PbCaZr2O6 [P4/mmm] by AM05 => calculated energy band gap 2.88 eV
Ca3AsSb [Pm-3m, cubic], -1.2% uniaxial strain along [110] by PBEsol (remark: without LO-TO splitting) => highest phonon wavenumber at q = 0 (without LO–TO splitting) 322 cm-1
Al3NPAs [P3m1] by MACE-MPA-0 (machine-learned potential) => G_VRH 33.28 GPa, Young's modulus (Voigt–Reuss–Hill average) 89.22 GPa, elastic stiffness coefficient c11 128.8 GPa, elastic stiffness coefficient c12 74.18 GPa, elastic stiffness coefficient c13 58.45 GPa, elastic stiffness coefficient c33 209.3 GPa
ZnCdMg6Se8 [Cmmm, orthorhombic] by LDA => lowest zone-center optical phonon frequency (negative if imaginary) -35.98 cm-1
TiSnPb2O6 [P4/mmm, tetragonal], at 6 GPa by PBEsol => V/N 12.4 Å^3/atom
ZnMgO2 [Pmn21, orthorhombic], +1% biaxial strain in the (001) plane by PBEsol => lattice parameter a 3.301 Å, lattice constant b 5.527 Å, cell length c 5.453 Å, density 4.062 g/cm3, average distance from each atom to its closest neighbor 1.953 Å, minimum first-shell distance around O 1.951 Å
MnCd2O4 [Fmmm, orthorhombic] by PBEsol => E_form -1.24 eV per atom
Hf4ZrC2N3 [Imm2], +1% biaxial strain in the (001) plane by MACE-MPA-0 (machine-learned potential) => E_strain 4.292 meV per atom, mean in-plane stress σ∥ (positive = tensile) 5.608 GPa
PtMgO2 [R-3m, rhombohedral] by r2SCAN (remark: doubtful: it includes the strain energy of another functional's geometry) => E_form -1.05 eV per atom
Ga4TeSeS2, two-dimensional crystal, +4% biaxial strain in its plane by r2SCAN+D3(BJ) (remark: doubtful) => mh* (harmonic average over directions) 1.576 m_0
NiPdPtMn [Pmmm, orthorhombic] by r2SCAN => calculated energy band gap 0.00 eV
GeSb2Te4, sheet, +3% biaxial strain in its plane by WC (remark: doubtful) => electron affinity (EA) 4.84 eV
Ca3AsBr3 [Pm-3m, cubic] by r2SCAN => ν (Hill average) 0.227, polycrystalline longitudinal elastic wave velocity vl 4.561 km s⁻¹, aggregate shear-wave velocity VS 2.709 km s⁻¹, Debye temperature (elastic) 288.1 K
alpha-cristobalite SiO2 [P43212], at 2.5 GPa by PBEsol (remark: doubtful) => mh* (harmonic average over directions) 2.015 m_0
La5Sb3 [P63/mcm] by PBE => V/N 33.0 Å^3/atom
Hf2GeO6 [P-3m1] by PBE => E_form -2.61 eV per atom